| Crystal | Symmetry | Functional | Remark | Result |
|---|---|---|---|---|
| Li$_3$PrPm$_2$Se$_6$ | C2/m, #12 | HSE06 | 4f levels left out | calculated smallest direct gap 2.68 eV |
| CsLi$_3$Np$_2$S$_6$ | C2/m, #12 | HSE06 | - | calculated smallest direct gap 2.16 eV |
| Li$_3$ScNp$_2$Se$_6$ | C2/m, #12 | HSE06 | - | calculated smallest direct gap 1.66 eV |
| Fe2V2O7 | C2/m | HSE06 | - | calculated smallest direct gap 1.39 eV |
| BaMn$_2$FeSi$_2$O$_9$ | C2, #5 | HSE06 | - | calculated smallest direct gap 2.21 eV |
| Ba$_2$InUO$_6$ | I4/m, #87 | HSE06 | - | calculated smallest direct gap 3.93 eV |
| K$_2$ZnSb(SH)S$_3$ | P$\bar{1}$, #2 | HSE06 | - | calculated smallest direct gap 3.79 eV; calculated E$_g$^SOC 3.66 eV; calculated direct band gap with SOC 3.76 eV |
| Y$_2$CO | C2/c, #15 | HSE06 | - | calculated smallest direct gap 0.20 eV; calculated E$_g$^SOC 0.18 eV; calculated direct band gap with SOC 0.20 eV |